In-Ga-O in the amorphous phase (In:Ga at. ratio 1:2), O atom (neighbours Ga at 1.94 Å (which has 5 O), In at 2.10 Å (6 O), Ga at 2.13 Å (6 O), In at 2.14 Å (5 O)), defect-free cell from quench 1, reconstructed into a lower-energy geometry, 1 eV spectral smearing, energy scale anchored to the experimental peak of ZnO by r2SCAN with half a core hole (remark: such values missed their lab check; a learned potential made the glass) => photon energy at which the O K-edge absorption cross section first reaches 0.25 Mb 531.75 eV, O K-edge absorption centroid position in the 528–548 eV window 539.03 eV, position of the 1st of 2 absorption peaks at the O K edge 533.5 eV, O K-edge photoabsorption peak location (no. 2 of 2) 538.9 eV
bare iridium (111) substrate, band of the Mo-Cl stretch of Cl bonded to Mo (one mode per cell) at the reacting site after the step MoOCl4 → MoOCl3* + Cl*, 1.0 nm² surface cell by rev-vdW-DF2 (remark: such values missed their lab check in r2SCAN+rVV10; the product may have lower forms) => harmonic frequency 373 cm-1
Si0.5Ge0.5(100)-(2×1), with one Cl on each dimer atom, C atom (in C4H10Ga; bonded to 2 H, C and Ga; one of 2 alike) of reacted GaEt3 (split into C4H10ClGa (with Cl from the slab, on Cl) and C2H5 (on Ge)), coverage 0.82 per nm² by HSE06 ΔSCF on r2SCAN+rVV10 geometries (remark: its lab check passed, but had no case like this; one random arrangement of the alloy; other products may be lower) => binding energy Eb of the carbon 1s level with respect to the vacuum level of the surface without adsorbates (calibrated to one measured line) 289.17 eV
Zr–O bond cleavage in Zr(OH)2F-OZr(OH)3 (a cluster model of ZrO2) by H3PO4 in aqueous solution, 3 added explicit waters, c(etchant) = 1 mol/L, via initial addition of the new group to the metal by ωB97M-V/SMD//B3LYP-D4 (remark: this method missed its lab check; the metal has fewer neighbors than in many solids, so may react far more easily than its film; the metal may hold too few waters; ωB97M-V's barriers on metals are below measured ones; forms with a further bridge, which can be much lower, were left out) => Gibbs free energy barrier at 25 °C (largest rise from the reactants or any preceding minimum, including off-path minima) 49.5 kJ mol⁻¹, lg(k/s⁻¹) per bond from Eyring theory at 25 °C and c(etchant) = 1 mol/L 4.1
a Ga vacancy near the interface of Al2O3 on As-terminated In0.5Ga0.5As(001), 2.4 Å into the In0.5Ga0.5As from interface 2, the lower As-terminated (001) face of In0.5Ga0.5As against Al2O3, at a site bonded to 4 As by HISS (remark: one site in one model; the defect moves or rebonds away from this site; not converged with the cell's size; the same calculation in HSE06 missed its lab check) => Fermi level position above the In0.5Ga0.5As VBM where the stable charge state changes between +3 and +1 0.15 eV
atomic oxygen adsorbed on the scandium-terminated (010) surface of ScSi, axes c < a < b, the most weakly bound atom of an adsorbed layer of 5.2 O atoms/nm² (3 per cell), with the others left on the surface, most stable site by rev-vdW-DF2 => lowest of the three O normal-mode frequencies in a rigid host 187 cm-1, wavenumber ν̃ of the second highest of three localised oxygen vibrations in a static lattice 489 cm-1, frozen-host frequency of the hardest of the three vibrational modes of the oxygen atom 506 cm-1
Ga-Zn-O in the amorphous phase (Ga:Zn at. ratio 1:5), Zn atom (bonded to 4 O; 3.12 Å from the defect) at an O vacancy holding one H (charge -1; as H on metal; the missing O was bonded to 5 Zn; nearest metals Zn at 2.0 Å, Zn at 2.0 Å, Zn at 2.2 Å, Zn at 2.4 Å and Zn at 2.5 Å) by HSE06 on r2SCAN geometries (remark: such values missed their lab check; a learned potential made the glass; it may ionize in a larger cell; metals trap two of the electrons, and in HSE06 such forms are almost never as stable as charge +1) => ⁶⁷Zn quadrupole coupling constant (C_Q) 21.6 MHz
interstitial H near the orthorhombic Hf0.5Zr0.5O2(100)/amorphous Al2O3 interface, distance to interface 1 = 3.5 Å, in a-Al2O3, CN(O) = 1 at q = +1, CN(Al) = 2 at q = -1 by hybrid DFT (HSE06) (remark: one site in one model) => total spin moment in charge state 0 1 μB, atomic charge of H in the intrinsic atomic orbital basis, charge state 0 0.04 e, peak single-atom spin from Hirshfeld population analysis, on H, in the 0 charge state 0.40 μB
ordered Ga0.25Al0.75P (P-43m), substitutional Ir on the Ga site, atomically ordered alloy by DFT (r2SCAN) (remark: this charge state isn't settled) => shortest Ir–P separation, defect charge 0 2.32 Å, Ir dopant offset from the lattice site at q = 0 0.00 Å
rhombohedral LaAlO3 (R-3c), F on O's site next to a vacancy of O, in the lowest form on its migration path by hybrid DFT (HSE06) (remark: rough, as the host's stress is far from linear; a rival form or path lies close; the pair may not be bound; not checked against measurements) => defect relaxation volume in charge state +1 at EF = E_VBM -0.1 Å^3, relaxation volume in charge state +1 with the Fermi level at the conduction band minimum -1.6 Å^3
m-HfO2 (-101) slab in vacuum (P21/c, 8 cation layers), H2O uptake: 3 per 35 Å² per face by r2SCAN+rVV10 (remark: not checked against measurements) => distance between cation planes 1 and 2, counting inward from the surface (average of top and bottom faces) 2.036 Å, distance between cation planes 2 and 3, counting inward from the surface (average of top and bottom faces) 1.988 Å, distance between cation planes 3 and 4, counting inward from the surface (average of top and bottom faces) 1.973 Å, distance between cation planes 4 and 5, counting inward from the surface (average of top and bottom faces) 1.983 Å
Cd-substituted ZnO in the layered hexagonal phase, kept flat, with Cd at 25% cation-site occupancy, lattice-matched in plane to wurtzite (0001), biaxially strained by +1%, one SQS supercell (Zn36Cd12O48) by DFT (r2SCAN) (remark: not checked against measurements) => a 3.364 Å, lattice parameter c 4.910 Å
polar orthorhombic (Pca21) HfO2 with Y on 6.25% of the cation sites and H on 3.12% of the anion sites, σ = 0, single SQS configuration, Hf30Y2O62H2 by DFT (PBEsol) (remark: not checked against measurements) => a 5.236 Å, cell parameter b 5.031 Å, lattice parameter c 5.062 Å
α-beryllium monoxide, substitutional B on the Be site, charge -3, C1 symmetry, local vibrational mode: the only one, mainly a stretch of O-B by DFT (r2SCAN) (remark: its lab check passed, but had no case like this) => ¹¹B→¹⁰B isotope shift of the harmonic frequency for the defect's B atom 37.8 cm-1, ¹⁶O → ¹⁸O isotope shift of the harmonic frequency for an O atom 1.37 Å from the defect B atom -25.1 cm-1
Ga on Si's site near the interface of pseudomorphic Si0.75Ge0.25 on Si(001), distance from interface 1 into Si0.75Ge0.25 = 2.1 Å, 4 bonds to Si by HISS (remark: one site in one model; shallow levels aren't counted) => stable charge state for EF from EV to EC in Si0.75Ge0.25 -1 e
dissociation of Ru(CO)4* into Ru(CO)3* and CO* on the Ru(0001) surface precovered with CO at 3.9 nm⁻², supercell area of 1.02 nm² by RPBE//rev-vdW-DF2 (remark: a ligand is bound by another atom than usual; an adsorbed state may be short-lived; the barrier may be far too high, as the top wasn't joined to the reactant; no saddle, as the path falls straight to the products; the top lies below the separated reactants or products) => E_max(proposed path) − E(adsorbed reactant) -0.15 eV